Simulation summary

We ran SevenNet-l3i5+D3(BJ) (machine-learned potential) on half-Heusler TiIrAs (F-43m) and found that its B$_{0}$ is 167 GPa. When a (100)-oriented surface of Sn$_{2}$Ni$_{4}$Sm (I4/mcm) (7.6-Å-thick slab) is calculated with PBEsol, the magnetization M is 0.82 μB/atom. When a neutral In antisite on the Ga site (InGa) in GaInBP$_{3}$ (Imm2) (30-atom supercell, elemental reference states) is calculated with LDA (remark: doubtful: it includes the strain energy of another functional's geometry), the defect formation energy is 0.74 eV. When Hg$_{2}$CdSeTe$_{2}$ (C2) is calculated with r2SCAN, the average electron effective mass is 0.35 m_e. We ran PBEsol on Ba3FeTaNbO9 (P3m1) and found that its mass per unit volume is 7.323 g/cm³, its average nearest-neighbor distance is 2.157 Å, its a is 5.737 Å, its cell parameter along the c axis is 7.046 Å, its mean separation ⟨d⟩ between tantalum and its 6 closest neighbors is 2.000 Å and its mean separation ⟨d⟩ between niobium and its 6 closest neighbors is 2.008 Å. When a (001)-oriented surface of Al$_{2}$Zn$_{4}$Sc$_{3}$ (C2/m) (21.8-Å-thick slab) is calculated with N12, the work function Φ is 3.51 eV. We ran r2SCAN on a neutral interstitial Li atom (Li$_\text{i}$) in OsBaTeO$_{6}$ (P312) (27-atom supercell, elemental reference states) and found that its defect formation energy is -1.81 eV. We ran r²SCAN+rVV10 on a neutral Be monovacancy (VBe) (site 2 of 4) in ordered BeCd$_{0.25}$Zn$_{0.75}$Te$_{2}$ (P3m1) (supercell size: 48 atoms) (remark: doubtful: the moment doesn't fit the electron count, so bands are partly filled on this k-mesh) and found that its calculated largest eigenvalue gap in the neighborhood of the Fermi level is 1.433 eV and its calculated HOMO-LUMO gap is 0.000 eV.